{"compound": "monoclinic ordered Sc0.375In0.375Al0.125Ga0.125N", "space_group": "P2/m", "method": "DFT-LDA", "remark": "doubtful: it includes the strain energy of another functional's geometry", "Sc3In3Ga2N8–Sc3In3Al2N8 mixing energy (P2/m endmembers as reference) [meV per atom]": 0.339}